Simulation summary

NaTi2S4 in P2/m by r²SCAN+rVV10 -> density 2.96 g/cm³, cohesive energy 4.92 eV/atom, states at Fermi level 0.447 per eV per atom
TaSiAs in P4/nmm by optB86b-vdW -> density 9.75 g/cm³, states at Fermi level 0.26 per eV per atom
MgFe2B2 in I4/mmm by r2SCAN meta-GGA -> density 5.25 g/cm³, energy above competing phases 99 meV/atom, cohesive energy 4.79 eV/atom, states at Fermi level 0.36 per eV per atom
K2InBr3 in I4/mmm by vdW-DF-cx -> density 3.38 g/cm³, energy above competing phases 17 meV/atom
Tl2SnSeS in R3m by r²SCAN+rVV10 -> density 7.46 g/cm³, cohesive energy 3.21 eV/atom, states at Fermi level 0.024 per eV per atom
Sr2GaSiC6 in P-6m2 by DFT (PBEsol) -> density 3.85 g/cm³, states at Fermi level 0.25 per eV per atom
SrCa2C3S in P21/m, no spin by r2SCAN meta-GGA -> density 3.04 g/cm³
AuScS2 in R-3m by r²SCAN+rVV10 -> density 5.68 g/cm³, energy above competing phases 36 meV/atom, cohesive energy 4.91 eV/atom